Computed values

α-cristobalite SiO2(101) with 4.9 single silanols per nm², etch step (*NH)SiF3 + HF(g) + H2O(g) → *NH2 + H2O(g) + SiF4(g) (HF breaking the last Si-N back bond, with H2O as the proton's relay), 1.63 nm² cell; HSE06-D3(BJ)//r²SCAN+rVV10 (remark: not checked against measurements); total binding energy of the two coadsorbed reactants relative to the free molecules and surface (negative if bound): -1.28 eV; net energy change from isolated reactants to isolated products: -0.54 eV; E(adsorbed products) − E(separated reactants): -1.27 eV; energy change on desorption of both gaseous product molecules: 0.73 eV